Crystal & Case & Functional & Remark & Result \\
\hline
a-Sn-Zn-O (Sn:Zn = 1:1) containing an H_i defect & mean value over samples & HISS + transition-state theory with r2SCAN prefactors & a learned potential made the glass; the activation energy is too high, to judge by measurements on In-Ga-Zn oxides & log₁₀(D / cm² s⁻¹) in charge state +1 at 100 °C -18.7; log₁₀(D / cm² s⁻¹) in charge state +1 at 200 °C -15.0; log₁₀(D / cm² s⁻¹) in charge state +1 at 300 °C -12.6; log₁₀(D / cm² s⁻¹) in charge state +1 at 400 °C -11.0 \\
oxygen vacancy in amorphous In–Zn–O (In:Zn = 1:3) & 153-atom supercell, sample 1 & HSE06 (relaxed in HSE06) + transition-state theory with r2SCAN prefactors & a learned potential made the glass; not checked against measurements; corrected for the glass's own relaxation & log₁₀(D / cm² s⁻¹) in charge state +2 at 100 °C -20.8; log₁₀(D / cm² s⁻¹) in charge state +2 at 200 °C -16.6; log₁₀(D / cm² s⁻¹) in charge state +2 at 300 °C -13.9; log₁₀(D / cm² s⁻¹) in charge state +2 at 400 °C -12.1 \\
a-In-Mg-O (In:Mg = 5:1) containing an H_i defect & 145-atom supercell, sample 1 & DD-PBE0 + transition-state theory with r2SCAN prefactors & a learned potential made the glass; the activation energy is too high, to judge by measurements on In-Ga-Zn oxides & log₁₀(D / cm² s⁻¹) in charge state +1 at 100 °C -19.2; log₁₀(D / cm² s⁻¹) in charge state +1 at 200 °C -15.6; log₁₀(D / cm² s⁻¹) in charge state +1 at 300 °C -13.3; log₁₀(D / cm² s⁻¹) in charge state +1 at 400 °C -11.7 \\
hydrogen interstitial (H_i) in a-In-Al-Zn-O with In:Al:Zn = 3:1:2 & 154-atom supercell, sample 5 & HISS + transition-state theory with r2SCAN prefactors & a learned potential made the glass; the activation energy is too high, to judge by measurements on In-Ga-Zn oxides & log₁₀(D / cm² s⁻¹) in charge state +1 at 100 °C -17.9; log₁₀(D / cm² s⁻¹) in charge state +1 at 200 °C -14.4; log₁₀(D / cm² s⁻¹) in charge state +1 at 300 °C -12.1; log₁₀(D / cm² s⁻¹) in charge state +1 at 400 °C -10.6 \\